DFT results

| Formula | Space group | Theory | K0 [GPa] |
|---|---|---|---|
| YSb3Se6 | P21/c, no. 14 | r2SCAN meta-GGA | 19 |
| W3RuP4 (tungsten ruthenium phosphide) | Pm, no. 6 | r2SCAN meta-GGA | 228 |